Simulation summary

| Crystal | Case | Theory | Remark | Result |
|---|---|---|---|---|
| H-covered AlN(000-1) | reaction AlCH3(g) → AlCH3* (adsorption of a growth species), H on three top atoms in four, 1.00 nm² cell | RPBE//r2SCAN+rVV10 | not checked against measurements; includes a rearrangement of the surface | adsorption energy (negative if bound) -0.83 eV |
| atomic C on the Ni-terminated δ-Ni2Si(100) surface | lattice setting b < a < c, 1.9 × 10¹⁴ C atoms/cm², preferred site | RPBE on rescaled rev-vdW-DF2 geometries | the same calculation in rev-vdW-DF2 missed its lab check on pure metals; the clean slab may be magnetic | adsorption energy (C taken from gaseous CH4 minus 2 H2, negative if exothermic) 2.80 eV |
| atomic S on the W(110) surface | 1.8 S atoms/nm², most stable site | BEEF-vdW on rescaled rev-vdW-DF2 geometries | the same calculation in rev-vdW-DF2 missed its lab check on pure metals | adsorption energy (S taken from gaseous H2S minus H2, negative if exothermic) -3.00 eV |
| single H2 molecule on an intact free-standing monolayer of trigonal-prismatic (1H) MoS2 | - | RPBE-D3(0) on r2SCAN+rVV10 geometries | r2SCAN+rVV10 missed its lab check on the few such cases measured | adsorption energy (in its physisorption well, negative if bound) -0.057 eV |
| clean GaSb(110) surface | reaction GaCl(g) → GaCl* (adsorption of a growth species), surface supercell of 1.58 nm² | r2SCAN+rVV10 | not checked against measurements | adsorption energy (negative if bound) -1.37 eV |
| H-terminated InN(000-1) | reaction GaCH3(g) → GaCH3* (adsorption of a growth species), 75% H coverage of the top-layer atoms, lateral cell area 1.30 nm² | rev-vdW-DF2//r2SCAN+rVV10 | not checked against measurements | adsorption energy (negative if bound) -1.39 eV |
| one He atom on free-standing graphene with a trivacancy | - | RPBE-D3(0) on r2SCAN+rVV10 geometries | r2SCAN+rVV10 missed its lab check on the few such cases measured | adsorption energy (in its physisorption well, negative if bound) -0.027 eV |